r²SCAN + SOC gives monoclinic GeMgO5Si (space group C2/c) a magnitude of the valence-band spin splitting of 0.00 meV, a spin-splitting coefficient αVB of 0.00 eV Å, a conduction-electron spin splitting of 0.00 meV and a spin-splitting coefficient α for conduction electrons of 0.00 eV Å.